Calculated properties

Sr9Cu2Zn4O14 (C2/m), neutral Zn vacancy, site 4i at 0.39 0 0.8, Zn-rich; r2SCAN meta-GGA (remark: ends as Cu on Zn's site, 4.7 Å from a vacancy of Cu); formation energy: 3.15 eV
Mg₆Ir₂Pd (P3̄m1), neutral Ir vacancy, Ir-rich; r2SCAN meta-GGA (remark: ends as Pd on Ir's site beside a vacancy of Pd); formation energy: 0.69 eV
Ni₃PtSi₄ (P2₁/m), neutral Pt vacancy, Pt-rich; r2SCAN meta-GGA (remark: ends as Ni on Pt's site, 4.4 Å from a vacancy of Ni); formation energy: 2.17 eV
BaSr₂MgSi₂O₈ (P3̄m1), neutral Si vacancy, Si-rich; r2SCAN meta-GGA; formation energy: 13.38 eV
FeCr2Te4 (C2/m), neutral Cr vacancy, Cr-rich; r2SCAN meta-GGA (remark: ends as Fe on Cr's site, 5.0 Å from a vacancy of Fe); formation energy: 0.56 eV
Ba3InRu2O9 (P63/mmc), neutral Ru vacancy, Ru-rich; r2SCAN meta-GGA (remark: ends as In on Ru's site beside a vacancy of In); formation energy: 3.21 eV
Nb₄Fe₂N (Fd3̄m), neutral Nb vacancy, Nb-rich growth conditions, 16c site at fractional coordinates (0, 0, 0); r2SCAN meta-GGA (remark: ends as Fe on Nb's site, 4.2 Å from a vacancy of Fe); formation energy: 1.80 eV
Cu₂GeS₃ (Imm2), neutral Ge vacancy, Ge-rich; r2SCAN meta-GGA (remark: ends as Cu on Ge's site beside a vacancy of Cu); formation energy: 1.07 eV
Mo₃Al₂C (P4₁32), neutral Mo vacancy, Mo-rich; r2SCAN meta-GGA (remark: ends as Al on Mo's site, 4.8 Å from a vacancy of Al); formation energy: 1.15 eV